* GaAl3P4 (space group No. 215), Sr substitutional on Al (Sr(Al)), atomically ordered alloy: DFT (r2SCAN) nearest-neighbour Sr–P distance, charge state +1 2.81 angstrom, off-centre displacement of the Sr atom at charge +1 0.48 angstrom, nearest-neighbour Sr–P distance, charge state 0 2.78 angstrom, off-centre displacement of the Sr atom at charge 0 0.39 angstrom